When SrEuIr4Ge4 [Cmmm] is calculated with r²SCAN, the EuIr2Ge2–SrIr2Ge2 mixing energy (I4/mmm endmembers as reference) is 3.050 meV/atom, the Hill-averaged Poisson ratio is 0.226, the isotropic aggregate V_P is 4.339 km/s, the speed of sound (shear waves, polycrystal) is 2.582 km/s and the Debye temperature Θ_D from the average sound velocity is 320.8 K.